Simulation summary

Task: estimate the r²SCAN+rVV10 result for a Cl atom (in CH3AlCl; bonded to Al, and to Si of the surface) of reacted AlMe2Cl (split into CH3AlCl (on Co and Si) and CH3 (on Si)) on bare CoSi2(111), ending in a Si-Co-Si trilayer (coverage 0.91 per nm²) (remark: other products may be lower).
Answer: bond length d(Cl-Al) 2.30 Å, Cl(adsorbate)-Si(surface) bond distance 2.38 Å and vertical distance above the highest heavy atom of the adsorbate-free surface 2.3 Å

Task: estimate the r²SCAN+rVV10 result for a Cl atom (bonded to Al, and to Si of the surface) of intact adsorbed AlMe2Cl on bare β-Si3N4(0001) (coverage 0.67 per nm²) (remark: the surface is metastable, as it has a lower form; at best metastable, as a reacted form is lower).
Answer: bond length d(Cl-Al) 2.40 Å, Cl(adsorbate)-Si(surface) bond distance 2.19 Å and vertical distance above the highest heavy atom of the adsorbate-free surface 1.7 Å

Q: What does r²SCAN+rVV10 give for a Cl atom (bonded to Al of the surface) of adsorbed atomic Cl on bare Al(111) (coverage 0.91 per nm²)?
A: The Cl(adsorbate)-Al(surface) bond distance is 2.19 Å and the vertical distance above the highest heavy atom of the adsorbate-free surface is 2.6 Å.

Task: estimate the r²SCAN+rVV10 result for a Cl atom (bonded to Al; one of 3 alike) of intact adsorbed AlCl3 on Si(100)-(2×1), with one NH2 and one H on each dimer, and every NH2 on the same side of the row (coverage 0.85 per nm²).
Answer: bond length d(Cl-Al) 2.13 Å and vertical distance above the highest heavy atom of the adsorbate-free surface 1.9 Å